{"compound": "Pd3S", "space_group": "Cmcm", "method": "v2-sregTM", "electronic density of states near the Fermi level (within about 0.2 eV) [states/eV per atom]": 0.388}
{"compound": "RhAuGa3", "space_group": "C2/m", "system": "(110) surface, 13.1 Å film", "method": "DFT-PBEsol", "electronic density of states near the Fermi level (within about 0.2 eV) [states/eV per atom]": 0.356}
{"compound": "(010)-oriented monoclinic Pd4Cu3In2 surface", "space_group": "#12", "system": "8.1 Å thin film", "method": "OFR2", "electronic density of states near the Fermi level (within about 0.2 eV) [states/eV per atom]": 0.433}
{"compound": "(001)-oriented monoclinic FrVTe2 surface", "space_group": "#15", "system": "11.3 Å thin film", "method": "DFT-r2SCAN", "remark": "doubtful: the cell's symmetry or starting geometry may have kept it from a lower structure", "electronic density of states near the Fermi level (within about 0.2 eV) [states/eV per atom]": 0.336, "spin polarisation of the electronic states near the Fermi level [%]": 100}
{"compound": "monoclinic IrCo2Cu2Al5", "space_group": "#12", "method": "MS1", "electronic density of states near the Fermi level (within about 0.2 eV) [states/eV per atom]": 0.441}
{"compound": "(010)-oriented orthorhombic SrLaIr2Ge4 surface", "space_group": "#38", "system": "4.4 Å thin film", "method": "DFT-r2SCAN", "electronic density of states near the Fermi level (within about 0.2 eV) [states/eV per atom]": 0.528}
{"compound": "monoclinic HfPtSe3Te", "space_group": "#12", "system": "2D form, 2L", "method": "r2SCAN+rVV10", "electronic density of states near the Fermi level (within about 0.2 eV) [states/eV per atom]": 0.189}
{"compound": "rhombohedral Ti2ZrMoC4", "space_group": "#160", "method": "r2SCAN+D3(BJ)", "electronic density of states near the Fermi level (within about 0.2 eV) [states/eV per atom]": 0.251}
{"compound": "(10-10)-oriented hexagonal Ti2Al surface", "space_group": "#194", "system": "7.8 Å thin film", "method": "HSE12s", "electronic density of states near the Fermi level (within about 0.2 eV) [states/eV per atom]": 0.930}
{"compound": "tetragonal Sc5Bi4Te", "space_group": "#87", "method": "N12", "electronic density of states near the Fermi level (within about 0.2 eV) [states/eV per atom]": 0.346}
{"compound": "Mg2YIn3", "space_group": "Cmmm", "system": "(100) surface, 4.5 Å film", "method": "DFT-PBEsol", "remark": "doubtful", "electronic density of states near the Fermi level (within about 0.2 eV) [states/eV per atom]": 0.816}
{"compound": "NiSi", "space_group": "Pmmn", "system": "(110) surface, 8.8 Å film", "method": "DFT-r2SCAN", "electronic density of states near the Fermi level (within about 0.2 eV) [states/eV per atom]": 0.236}
{"compound": "monoclinic Ba3Sr", "space_group": "#12", "method": "vdW-DF", "electronic density of states near the Fermi level (within about 0.2 eV) [states/eV per atom]": 1.286}
{"compound": "(10-10)-oriented hexagonal Nb2Mn3Al surface", "space_group": "#194", "system": "4.2 Å thin film", "method": "DFT-r2SCAN", "electronic density of states near the Fermi level (within about 0.2 eV) [states/eV per atom]": 1.051, "spin polarisation of the electronic states near the Fermi level [%]": -3.01, "largest single-site spin moment (m_max) [μ_B]": 3.823}
{"compound": "Sc6Zn5Si", "space_group": "Cmmm", "system": "(010) surface, 14.0 Å film", "method": "HISS", "electronic density of states near the Fermi level (within about 0.2 eV) [states/eV per atom]": 0.638}
{"compound": "Au2Sn", "space_group": "I4/mmm", "system": "(100) surface, 13.0 Å film", "method": "r2SCAN+SOC", "electronic density of states near the Fermi level (within about 0.2 eV) [states/eV per atom]": 0.320}
{"compound": "(100)-oriented tetragonal BaAg2BiAs surface", "space_group": "#129", "system": "7.0 Å thin film", "method": "DFT-r2SCAN", "remark": "doubtful", "electronic density of states near the Fermi level (within about 0.2 eV) [states/eV per atom]": 0.527}
{"compound": "(100)-oriented orthorhombic Sc3FeC4 surface", "space_group": "#71", "system": "5.0 Å thin film", "method": "DFT-PBEsol", "electronic density of states near the Fermi level (within about 0.2 eV) [states/eV per atom]": 0.752, "spin polarisation of the electronic states near the Fermi level [%]": -28.91, "largest single-site spin moment (m_max) [μ_B]": 1.653}
{"compound": "monoclinic Pd3AgTe", "space_group": "#11", "method": "WC", "electronic density of states near the Fermi level (within about 0.2 eV) [states/eV per atom]": 0.379}
{"compound": "rhombohedral Hf2GaC", "space_group": "#166", "method": "DFT-r2SCAN", "electronic density of states near the Fermi level (within about 0.2 eV) [states/eV per atom]": 0.258, "Fermi velocity averaged over the Fermi surface [10⁵ m/s]": 6.953}
{"compound": "hexagonal TaSn2", "space_group": "#180", "method": "DFT-PBEsol", "electronic density of states near the Fermi level (within about 0.2 eV) [states/eV per atom]": 0.504}
{"compound": "NiCuTe", "system": "(001)-oriented slab, ~12 Å thick, indexed on the ordered crystal's axes", "method": "DFT-HSE06", "electronic density of states near the Fermi level (within about 0.2 eV) [states/eV per atom]": 0.386}
{"compound": "(100)-oriented monoclinic CoNi2Al4 surface", "space_group": "#12", "system": "8.8 Å thin film", "method": "DFT-PBEsol", "electronic density of states near the Fermi level (within about 0.2 eV) [states/eV per atom]": 0.383}
{"compound": "tetragonal SrLaNiO4", "space_group": "#107", "method": "optPBE-vdW", "electronic density of states near the Fermi level (within about 0.2 eV) [states/eV per atom]": 0.187, "spin polarisation of the electronic states near the Fermi level [%]": 2.34, "largest single-site spin moment (m_max) [μ_B]": 0.242}
{"compound": "(110)-oriented tetragonal Fe3CoNi surface", "space_group": "#99", "system": "6.9 Å thin film", "method": "HISS", "electronic density of states near the Fermi level (within about 0.2 eV) [states/eV per atom]": 0.168, "spin polarisation of the electronic states near the Fermi level [%]": 17.88, "largest single-site spin moment (m_max) [μ_B]": 3.394}
{"compound": "tetragonal LaIr2GeP", "space_group": "#129", "method": "DFT-PBEsol", "electronic density of states near the Fermi level (within about 0.2 eV) [states/eV per atom]": 0.455, "G_H [GPa]": 74.59, "Young's modulus E in the Hill approximation [GPa]": 197.1, "second-order elastic constant C11 [GPa]": 250.1, "second-order elastic constant C12 [GPa]": 143.4, "second-order elastic constant C13 [GPa]": 148.6}
{"compound": "tetragonal Zr5Mo", "space_group": "#123", "method": "v2-sregTM", "electronic density of states near the Fermi level (within about 0.2 eV) [states/eV per atom]": 1.585}
{"compound": "(110)-oriented tetragonal AuAl surface", "space_group": "#140", "system": "12.3 Å thin film", "method": "DFT-PBEsol", "remark": "doubtful", "electronic density of states near the Fermi level (within about 0.2 eV) [states/eV per atom]": 0.332}
{"compound": "BaSr2FeO5", "system": "(010)-oriented slab, ~12 Å thick, indexed on the ordered crystal's axes", "method": "DFT-r2SCAN", "remark": "doubtful", "electronic density of states near the Fermi level (within about 0.2 eV) [states/eV per atom]": 0.041, "spin polarisation of the electronic states near the Fermi level [%]": 99.99}
{"compound": "(10-10)-oriented hexagonal Y2Zn6Ge3 surface", "space_group": "#189", "system": "12.9 Å thin film", "method": "r2SCAN+rVV10", "electronic density of states near the Fermi level (within about 0.2 eV) [states/eV per atom]": 0.369}
{"compound": "CoPt3Cu2", "space_group": "Pmm2", "system": "(110) surface, 4.3 Å film", "method": "DFT-r2SCAN", "electronic density of states near the Fermi level (within about 0.2 eV) [states/eV per atom]": 0.807, "largest single-site spin moment (m_max) [μ_B]": 2.262}
{"compound": "tetragonal YCoSb2", "space_group": "#129", "method": "DFT-r2SCAN", "electronic density of states near the Fermi level (within about 0.2 eV) [states/eV per atom]": 0.481, "spin polarisation of the electronic states near the Fermi level [%]": -18.85, "largest single-site spin moment (m_max) [μ_B]": 1.213}